Ti substituting for Si at the coincidence interface of C54 TiSi2(001) with Ru(0001), one antisite atom per 0.79 nm², matched at 1:3 surface cells, rotated by 29.9°, Ru strained by 2% and 1.4%, with a the shortest axis and c the longest by r2SCAN (remark: this method missed its lab check; an idealized interface, with no sites tried inside the Ru; the conductor would break within itself first) => Rice–Wang work-of-separation change per antisite atom with the antisite on the Ru fracture surface, negative if embrittling -0.26 eV